{"compound": "O6SnTa2", "space_group": "C2/c", "system": "Si(Sn) center, 1 in 4", "method": "hybrid DFT (HSE06)", "lattice parameter a [Å]": 17.11, "cell length b [Å]": 4.848, "unit-cell parameter c [Å]": 5.563, "average distance from the dopant site to its 4 nearest neighbors [Å]": 2.048, "ΔV/V (per-atom volumes) [%]": -1.349}
{"compound": "Mo5N8V3", "space_group": "P-3m1", "system": "neutral vanadium-on-molybdenum antisite (site 2 of 3), 32-atom cell, from the pure elements", "method": "GAM", "remark": "doubtful: it includes the strain energy of another functional's geometry", "E_form [eV]": -1.3}
{"compound": "Mo6Ta(0001)", "space_group": "R-3m", "system": "19.1 Å film", "method": "vdW-DF2", "remark": "doubtful: it includes the strain energy of another functional's geometry", "γ_surf [J m⁻²]": 2.6}
{"compound": "AgAuCs10O4Te2", "space_group": "I4/mmm", "method": "MS2", "remark": "doubtful: it includes the strain energy of another functional's geometry", "mixing enthalpy with respect to P4/mmm Cs5AgO2Te and P4/mmm Cs5AuO2Te [meV atom⁻¹]": 0.189}
{"compound": "Se12Ta7", "space_group": "C2/m", "method": "rVV10", "lowest optical phonon frequency at Γ (imaginary shown as negative) [cm-1]": 37.77}
{"compound": "CaZnIn", "space_group": "Pnma", "system": "neutral In-on-Zn antisite, 24-atom cell, from the pure elements", "method": "hybrid DFT (HSE06)", "remark": "doubtful: it includes the strain energy of another functional's geometry", "E_form [eV]": -0.1}
{"compound": "Hf2SSe5Ta", "system": "Bi(Ta) center in a sheet, 1 in 5", "method": "HSE12s", "DOS within ~0.4 eV of E_F [states/eV per atom]": 0.177}
{"compound": "TaW2Mo8", "space_group": "C2/m", "system": "(001) surface, 11.9 Å film", "method": "DFT (r2SCAN)", "vacuum work function [eV]": 4.0}
{"compound": "ordered CuGaS1.5Te0.5", "space_group": "C2", "system": "P(S) center (site 1 of 2), 1 in 12", "method": "DFT (r2SCAN)", "lattice parameter a [Å]": 12.22, "cell length b [Å]": 5.458, "unit-cell parameter c [Å]": 5.500, "average distance from the dopant site to its 4 nearest neighbors [Å]": 2.268, "ΔV/V (per-atom volumes) [%]": 0.049}
{"compound": "CdO6Sn5", "space_group": "Pm", "system": "sheet, 2 layers", "method": "rev-vdW-DF2", "cleaving energy [J m⁻²]": 0.5}
{"compound": "AgAl3Ni2(11-20)", "space_group": "P3m1", "system": "4.2 Å film", "method": "hybrid DFT (HSE06)", "vacuum work function [eV]": 4.4}
{"compound": "Al5CoCu4(100)", "space_group": "C2/m", "system": "5.0 Å film", "method": "SevenNet-0 (machine-learned potential)", "γ_surf [J m⁻²]": 1.4}
{"compound": "C2GeSTi4", "space_group": "Amm2", "method": "DFT (r2SCAN)", "lattice parameter a [Å]": 12.08, "cell length b [Å]": 3.142, "unit-cell parameter c [Å]": 5.450, "theoretical density [g cm⁻³]": 5.139, "⟨d_NN⟩ [Å]": 2.258, "average distance between Ge and its 6 nearest neighbours [Å]": 2.749}
{"compound": "NbVSi", "space_group": "Pnma", "system": "(001) surface, 3.9 Å film", "method": "PET-OMat-S (machine-learned potential)", "γ_surf [J m⁻²]": 2.6}
{"compound": "Cd2SeTe2Zn(100)", "space_group": "Cmc2_1", "system": "13.2 Å film", "method": "rMS-RPBEl", "calculated bandgap energy [eV]": 1.6}
{"compound": "Cu2PtRh", "space_group": "P4/mmm", "system": "Ni(Pt) center, 1 in 8", "method": "DFT (r2SCAN)", "spin polarization near E_F [%]": -31.99, "max. atomic spin moment m_s [μB]": 0.824}